Computed values

Calculations on Cd2ZnO3 in Imm2 with DFT (r2SCAN) yield an elastic constant C11 of 155 GPa, an elastic constant C12 of 81.2 GPa, an elastic constant C13 of 108 GPa, an elastic constant C22 of 170 GPa, an elastic constant C23 of 119 GPa and an elastic constant C33 of 135 GPa.
Calculations on AgBi₂RuO₈ in Cmmm with DFT (r2SCAN) yield an elastic constant C11 of 301 GPa, an elastic constant C12 of 12.7 GPa, an elastic constant C13 of 141 GPa, an elastic constant C22 of 279 GPa, an elastic constant C23 of 80.0 GPa and an elastic constant C33 of 309 GPa.
Calculations on V₄SiTe₄S₄ in F-43m with DFT (r2SCAN) yield an elastic constant C11 of 71.4 GPa, an elastic constant C12 of 26.6 GPa and an elastic constant C44 of 38.0 GPa.
Calculations on Al₁₀Si₂O₁₉ in Pm with DFT (r2SCAN) yield an elastic constant C46 of 6.2 GPa.
With DFT (r2SCAN), we obtain for Zn₂Ga₈Al in C2/m (remark: elastically unstable) an elastic constant C46 of -9.9 GPa.
Calculations on Zr₆C₂NS₃ in C2/m with DFT (r2SCAN) yield an elastic constant C11 of 282 GPa, an elastic constant C12 of 102 GPa, an elastic constant C13 of 110 GPa, an elastic constant C22 of 284 GPa, an elastic constant C23 of 111 GPa and an elastic constant C33 of 277 GPa.
With DFT (r2SCAN), we obtain for Li₄Be₃(PO₄)₃Cl in P-43n an elastic constant C11 of 124 GPa, an elastic constant C12 of 47.9 GPa and an elastic constant C44 of 54.9 GPa.
With r2SCAN+U, we obtain for NiAl₂O₄ (nickel aluminate) in Cm an elastic constant C46 of -31.9 GPa.
With DFT (r2SCAN), we obtain for TiNbIr₂ in P4/mmm an elastic constant C11 of 457 GPa, an elastic constant C12 of 119 GPa, an elastic constant C13 of 193 GPa, an elastic constant C33 of 423 GPa, an elastic constant C44 of 114 GPa and an elastic constant C66 of 76.2 GPa.
With DFT (r2SCAN), we obtain for Ti₈Sn₂C₃N₃ in P-3m1 an elastic constant C11 of 389 GPa, an elastic constant C12 of 110 GPa, an elastic constant C13 of 106 GPa, an elastic constant C33 of 357 GPa, an elastic constant C44 of 130 GPa and an elastic constant C14 of 0.1 GPa.
With DFT (r2SCAN), we obtain for AgCu₃F₇ in P-1 an elastic constant C11 of 95.1 GPa, an elastic constant C12 of 44.1 GPa, an elastic constant C13 of 37.9 GPa, an elastic constant C22 of 102 GPa, an elastic constant C23 of 45.0 GPa and an elastic constant C33 of 86.0 GPa.
Calculations on La₃Pd₂Zn₂Si₄ in Immm with DFT (r2SCAN) yield an elastic constant C11 of 133 GPa, an elastic constant C12 of 62.8 GPa, an elastic constant C13 of 64.1 GPa, an elastic constant C22 of 164 GPa, an elastic constant C23 of 78.4 GPa and an elastic constant C33 of 160 GPa.